When Li3Zn [I4/mmm] (on the lattice of Pd3Zn) is calculated with optB88-vdW, the lowest zone-center optical phonon frequency (negative if imaginary) is 168.4 cm^-1. We ran PET-OMat-S (machine-learned potential) on YSc2Al3N6 [P-3m1] and found that its lowest zone-center optical phonon frequency (negative if imaginary) is 105.3 cm^-1, its lattice thermal conductivity at 300 K, averaged over x, y and z is 8.184 W m-1 K-1, its lattice thermal conductivity perpendicular to the c axis at 300 K is 8.521 W m-1 K-1, its lattice thermal conductivity κL along c at 300 K is 7.511 W m-1 K-1 and its orientation-averaged phonon thermal conductivity at 300 K for isotopically pure material is 8.185 W m-1 K-1.